amorphous HfO2 with 6.7 OH/nm², reaction O-H* + MoO2Cl2 → O-MoO2Cl* + HCl at a full inhibitor layer of bis(dimethylamino)dimethylsilane (bound by SiMe2(NMe2)2 + H* → SiC4H12N* + C2H7N; 1.7 per nm²), less one molecule per cell,, 1.19 nm² surface unit cell, gas-phase pressure of 10 Pa / transition-state theory on optB88-vdW//r2SCAN+rVV10 (remark: not checked against measurements; a lower path may exist; from a constrained structure, not a true saddle; includes a rearrangement of the surface; one patch of a glass that a learned potential made; the top may be a constrained point on the way into the layer; with estimated vibrations) / log10 of the net rate per site in s⁻¹, ignoring competing reactions (250 °C) 4.2 / log10 of the net rate per site in s⁻¹, ignoring competing reactions (400 °C) 3.8 / log10 of the net rate per site in s⁻¹, ignoring competing reactions (550 °C) 3.2
TiN(111), with a full layer of O in the places of the next N, and H on one O in three, carrying the product of O-H* + MoCp2H2 → O-MoH(C5H5)2* + H2, H2 adsorbed, cell footprint 0.93 nm² / r2SCAN+rVV10 (remark: the precursor's own reaction is doubtful; the reference surface relaxed to a lower form) / shortest distance from the molecule's H to the surface's O 2.53 Å / net Bader charge of the adsorbed molecule -0.01 e